With TASK, we obtain for triclinic CdHgSe<sub>3</sub>Zn in P1, No. 1 a calculated widest band gap in the vicinity of the Fermi level of 1.216 eV and a calculated occupied-unoccupied gap of 1.216 eV. Calculations on a neutral O interstitial in zinc-blende InP in F-43m (32-atom cell) with hybrid DFT (HSE06) yield a calculated widest band gap in the vicinity of the Fermi level of 1.373 eV and a calculated occupied-unoccupied gap of 1.373 eV. As measured, undoped InP (zinc blende, F-43m) has a band gap of 1.34 eV (300 K). With hybrid DFT (HSE06), we obtain for rhombohedral GdS<sub>2</sub>Tl in R-3m, No. 166 a calculated widest band gap in the vicinity of the Fermi level of 1.875 eV, a calculated occupied-unoccupied gap of 1.875 eV and a max. atomic spin moment m<sub>s</sub> of 7.014 μB. With r2SCAN50, we obtain for cubic Al<sub>4</sub>PSb<sub>3</sub> in P-43m, No. 215 a calculated widest band gap in the vicinity of the Fermi level of 3.420 eV and a calculated occupied-unoccupied gap of 3.420 eV.